First-principles data

- gas-phase ligand-exchange TS for ZrF₄ + SiH₂I₂ → ZrF₃I + SiH₂FI, on the singlet potential energy surface: ωB97X-D3(BJ) distance between the Zr and F atoms of the bond being broken 2.19 angstrom, Mayer bond order (MBO) of the Zr–F bond being broken 0.32, distance between the Si and I atoms of the bond being broken 2.75 angstrom, Mayer bond order (MBO) of the Si–I bond being broken 0.60, length of the forming Zr–I bond 2.82 angstrom, Zr–I Mayer bond order (forming bond) 0.66